Calculated properties

## Au3MoZn2 (P4/mmm)
r²SCAN results
c-axis resistivity scaling figure of merit (ρ_0λ): 18.81 10⁻¹⁶ Ω m²

## Ag2Cu (P63/mmc), on the lattice of Pt2Cu
GGA-PBEsol results
c-axis resistivity scaling figure of merit (ρ_0λ): 8.294 10⁻¹⁶ Ω m²

## BaPt2Cu3 (P6/mmm)
r²SCAN results
c-axis resistivity scaling figure of merit (ρ_0λ): 13.70 10⁻¹⁶ Ω m²

## As2Au2Y (P-3m1)
r²SCAN results
c-axis resistivity scaling figure of merit (ρ_0λ): 15.06 10⁻¹⁶ Ω m²

## RuTi2 (I4/mmm)
r²SCAN results
c-axis resistivity scaling figure of merit (ρ_0λ): 20.47 10⁻¹⁶ Ω m²
relative energy vs. the P4/mmm polymorph: -10.70 meV atom⁻¹

## Nb2PdPt (P4/mmm)
r²SCAN results
c-axis resistivity scaling figure of merit (ρ_0λ): 8.253 10⁻¹⁶ Ω m²

## NiPZn (I4/mmm), fixed MgNiP cell
GGA-PBEsol results
c-axis resistivity scaling figure of merit (ρ_0λ): 19.70 10⁻¹⁶ Ω m²

## AlB2-type B2V (P6/mmm)
GGA-PBEsol results
c-axis resistivity scaling figure of merit (ρ_0λ): 6.294 10⁻¹⁶ Ω m²

## AgCuZr4 (P4/mmm), fixed Zr4AuAg cell
GGA-PBEsol results
c-axis resistivity scaling figure of merit (ρ_0λ): 25.86 10⁻¹⁶ Ω m²

## AsCaNi2Si (I4mm)
r²SCAN results
c-axis resistivity scaling figure of merit (ρ_0λ): 11.65 10⁻¹⁶ Ω m²

## Cu5Rh (P4/mmm), fixed AuCu5 cell
GGA-PBEsol results
c-axis resistivity scaling figure of merit (ρ_0λ): 14.54 10⁻¹⁶ Ω m²

## C2Ti3 (P-3m1)
r²SCAN results
c-axis resistivity scaling figure of merit (ρ_0λ): 28.56 10⁻¹⁶ Ω m²